DFT results

r²SCAN run on CrOs₃ (#194) finished: density = 19.11 g/cm³, energy above competing phases = 60 meV/atom, cohesive energy = 6.90 eV/atom, states at Fermi level = 0.83 per eV per atom
r²SCAN run on Y₂MnFeO₆ (#14) finished: theoretical band gap = 0.39 eV
r²SCAN run on GdZnGe (P63/mmc), (0001) surface finished: surface energy = 1.46 J/m²
r2SCAN with spin-orbit coupling in second variation run on Y₆MnBi₂ (#189) finished: orbital moment of the most magnetic atom in r2SCAN = -0.003 μB